First-principles data

With PET-OMat-S (machine-learned potential), we obtain for CaSrNb2O6 (P4/mmm) an atomic volume of 13.5 Å³/atom.
Calculations on Si6Ge3CSn2 (Cm) (-1.5% equibiaxial strain in (001)) with DFT-PBE yield an atomic volume of 21.1 Å³/atom.